DFT results

* Si-Si scission by NH$_2$O⁻(aq) (Si model cluster: SiH$_2$(OH)-SiH$_3$), 3 additional explicit waters, etchant concentration 1 mol/L, associative mechanism, alternative to the lowest-energy path located: PBE0-D3(BJ)/SMD//B3LYP-D4 (remark: this method missed its lab check) effective activation Gibbs energy at 25 °C (maximum rise above the lowest preceding minimum, reactants included) 42.3 kJ mol⁻¹
* the aqueous cleavage of the Si-N bond of SiF3-NHSiH3 (a cluster model of silicon nitride) by OH⁻, 2 further explicit waters, etchant at 1 mol/L, an alternative to the lowest path found, associative path: PBE0-D3(BJ)/SMD//B3LYP-D4 (remark: this method missed its lab check; ωB97M-V's Si-N barriers are far below those from measured etch rates) effective activation Gibbs energy at 25 °C (maximum rise above the lowest preceding minimum, reactants included) 58.6 kJ mol⁻¹
* water-induced Si–N bond scission in aqueous SiF$_3$-N(CH$_3$)SiH$_3$ (a molecular model of SiCN), associative reaction in pure water with 3 more waters included explicitly, alternative to the lowest route found: ωB97M-V/C-PCM//B3LYP-D4 (remark: this method missed its lab check; rough, as a constrained structure stands in for a saddle; the vibrations don't confirm a saddle; a structure keeps a stray imaginary mode; ωB97M-V's Si-N barriers are far below those from measured etch rates) effective activation Gibbs energy at 25 °C (maximum rise above the lowest preceding minimum, reactants included) 58.7 kJ mol⁻¹
* H$_3$O⁺-assisted hydrolysis of Si(CH$_3$)(OH)$_2$–OSiH$_3$ (a cluster mimicking low-k organosilica) at the Si–O bond in water, plus 4 explicit H2O, etchant conc. 1 M, proceeding associatively: LC-ωPBE-D3(BJ)/SMD//B3LYP-D4 (remark: this method missed its lab check; probably too high, as the hydronium must stay beside the bond) effective activation Gibbs energy at 25 °C (maximum rise above the lowest preceding minimum, reactants included) 83.3 kJ mol⁻¹, log10(k$_{Eyring}$/s⁻¹) per bond at 25 °C with 1 mol/L etchant -1.8
* aqueous cleavage of the Si-N bond of SiCl(OH)2-NHSiH3 (a cluster model of nitride with leftover Cl) by two HF, microsolvated by 3 additional H2O, c(preassociated etchant) = 1 mol/L, associative path: LC-ωPBE-D3(BJ)/SMD//B3LYP-D4 (remark: this method missed its lab check; ωB97M-V's Si-N barriers are far below those from measured etch rates) effective activation Gibbs energy at 25 °C (maximum rise above the lowest preceding minimum, reactants included) 53.5 kJ mol⁻¹, base-10 logarithm of the per-bond Eyring rate in s⁻¹ at 25 °C and a pre-associated etchant concentration of 1 mol L⁻¹ 3.4
* Si-Si bond cleavage in the anion SiF$_3$-SiH$_2$BH$_3$⁻ by OH⁻ in aqueous solution (B-doped Si cluster model), plus 3 explicit H2O, etchant conc. 1 M, proceeding associatively: r2SCAN-D4/SMD//B3LYP-D4 (remark: this method missed its lab check; continuum solvation is poor at so high a charge) effective activation Gibbs energy at 25 °C (maximum rise above the lowest preceding minimum, reactants included) 115.3 kJ mol⁻¹, log10(k$_{Eyring}$/s⁻¹) per bond at 25 °C with 1 mol/L etchant -7.4
* the aqueous cleavage of the Si-N bond of SiF3-NHSi(CH3)3 (a cluster model of SiCN) by F⁻, 3 further explicit waters, etchant at 1 mol/L, an alternative to the lowest path found, associative path: PBE0-D3(BJ)/SMD//B3LYP-D4 (remark: this method missed its lab check; ωB97M-V's Si-N barriers are far below those from measured etch rates) effective activation Gibbs energy at 25 °C (maximum rise above the lowest preceding minimum, reactants included) 57.1 kJ mol⁻¹
* HF$_2$⁻-mediated Sc–N bond scission in the ScN model cluster Sc(OH)F(H$_2$O)-NHSc(OH)$_2$(H$_2$O) in water, explicit solvation by 3 further H2O, 1 mol dm⁻³ etchant, mechanism in which the metal first coordinates the new ligand: PBE0-D3(BJ)/SMD//B3LYP-D4 (remark: this method missed its lab check; the metal has fewer neighbors than in many solids, so may react far more easily than its film; the metal may hold too few waters; ωB97M-V's barriers on metals are below measured ones; forms with a further bridge, which can be much lower, were left out) effective activation Gibbs energy at 25 °C (maximum rise above the lowest preceding minimum, reactants included) 50.1 kJ mol⁻¹, log10(k$_{Eyring}$/s⁻¹) per bond at 25 °C with 1 mol/L etchant 4.0